Li2TaVO6 [#146]
functional: optB88-vdW
hole effective mass (harmonic mean over directions): 2.063 m_e

yttrium tantalate (YTaO4) [#4], +2.4% equibiaxial strain in (001), other strain components zero
functional: DFT (PBE)
remark: doubtful
hole effective mass (harmonic mean over directions): 2.012 m_e

WMoSe4 [P-6m2], +0.8% biaxial strain in the (0001) plane
functional: PBE+D3(BJ)
hole effective mass (harmonic mean over directions): 0.827 m_e
strain-induced change in total energy: 1.664 meV atom⁻¹
average in-plane stress (tensile positive): 1.762 GPa

In2AlP2As [#44]
functional: mBJ
hole effective mass (harmonic mean over directions): 0.313 m_e

Ag2LiScCl6 [#225], at a pressure of 4.5 GPa
functional: DFT (PBE)
hole effective mass (harmonic mean over directions): 1.262 m_e

Al4B3P7 [Cm], +1% biaxial strain in the (001) plane
functional: DFT (PBE)
remark: doubtful
hole effective mass (harmonic mean over directions): 0.344 m_e

ordered Cd0.5Zn0.5Te [#115], biaxial ε_∥ = -2%, (001) plane
functional: PW91
hole effective mass (harmonic mean over directions): 0.152 m_e
strain-induced change in total energy: 4.181 meV atom⁻¹
average in-plane stress (tensile positive): -1.037 GPa

Ga2AlN3 [#44], [010] axis strained uniaxially by +2%
functional: PBEsol+D3
hole effective mass (harmonic mean over directions): 0.478 m_e